DFT results

Calculations on a (11-20)-oriented trigonal nickel cobalt silicide NiCo2Si6 surface (P-3m1) (3.8 Å film) with r2SCAN meta-GGA yield a work function of 4.78 eV.

With rev-vdW-DF2, we obtain for a film, in (001) orientation, of intermetallic TaW2 (about 14 Å thick ({110} on the underlying cubic axes)) a work function of 5.01 eV.

With DFT-LDA, we obtain for a (10-10)-oriented trigonal tantalum niobium carbide Ta2NbC3 surface (P-3m1) (8.1 Å film) a work function of 4.49 eV.

With r2SCAN+rVV10, we obtain for a (001)-oriented FeSi-type PtAl surface (9.8 Å film) a work function of 4.60 eV.